DFT results

* AuCuSn2 (P-3m1), neutral Cu vacancy (next to 1 Au, 1 Cu and 6 Sn), 36-atom cell, from the pure elements: MACE-MPA-0 (machine-learned potential) ΔE_f 0.34 eV
* NaBaHgBi (F-43m), neutral Hg vacancy, 32-atom cell, from the pure elements: HSE06 (remark: doubtful: it includes the strain energy of another functional's geometry) ΔE_f 0.33 eV
* TiHf2NbO8 (Cmmm), neutral oxygen vacancy (next to 2 Hf and 1 Ti), relative to the pure elements, supercell of 24 atoms: HSE06 (remark: doubtful: it includes the strain energy of another functional's geometry) ΔE_f 7.03 eV
* Pt2CuZn (I4/mmm), neutral platinum antisite on the copper site, relative to the pure elements, supercell of 32 atoms: PBEsol ΔE_f 0.58 eV
* TaS2H (R3m), neutral native hydrogen interstitial, relative to the pure elements, supercell of 28 atoms: MACE-MPA-0+D3(BJ) (machine-learned potential) ΔE_f 0.22 eV
* Ti2Ni3Cu (P-3m1), neutral copper vacancy, relative to the pure elements, supercell of 36 atoms: PBEsol ΔE_f 1.85 eV
* Sc2RhGa8 (P4/mmm), neutral scandium vacancy, relative to the pure elements, supercell of 33 atoms: MS-B86bl (remark: doubtful: it includes the strain energy of another functional's geometry) ΔE_f 2.48 eV
* ordered InP0.125As0.75Sb0.125 (Fmm2), neutral lithium interstitial, relative to the pure elements, supercell of 32 atoms: r²SCAN (remark: doubtful) ΔE_f -0.25 eV
* Au2Cu2Sn3Bi (P3m1), neutral copper antisite on the gold site (next to 3 Bi, 2 Cu and 3 Sn), relative to the pure elements, supercell of 32 atoms: AM05 (remark: doubtful: it includes the strain energy of another functional's geometry) ΔE_f 0.46 eV
* Pb6S2SeTe3 (C2/m), neutral lead antisite on the sulfur site, relative to the pure elements, supercell of 36 atoms: PET-MAD-S 1.6 (machine-learned potential) ΔE_f 2.40 eV
* CaYAgAl (F-43m), neutral Ag vacancy, 32-atom cell, from the pure elements: r²SCAN-L (remark: doubtful: it includes the strain energy of another functional's geometry) ΔE_f 1.03 eV
* Ti4Pt3NiGe4 (Amm2), neutral Ge vacancy (next to 1 Ni, 3 Pt and 6 Ti), 24-atom cell, from the pure elements: PBEsol ΔE_f 4.23 eV
* Fe3AlN4 (R3m), neutral iron vacancy (site 1 of 3), relative to the pure elements, supercell of 32 atoms: PBEsol ΔE_f 2.32 eV
* CsK2CdF5 (Immm), neutral native potassium interstitial, relative to the pure elements, supercell of 36 atoms: r²SCAN+rVV10 (remark: doubtful: it includes the strain energy of another functional's geometry) ΔE_f 0.98 eV
* ZrPtAl (P-62c), neutral zirconium antisite on the platinum site (next to 6 Al and 3 Zr), relative to the pure elements, supercell of 36 atoms: LDA (remark: doubtful: it includes the strain energy of another functional's geometry) ΔE_f 3.63 eV
* ordered Cd0.75Zn0.25Se0.5Te0.5 (Pmm2), neutral cadmium vacancy (site 3 of 3), relative to the pure elements, supercell of 32 atoms: r²SCAN+SOC (remark: doubtful: it includes the strain energy of another functional's geometry) ΔE_f 2.81 eV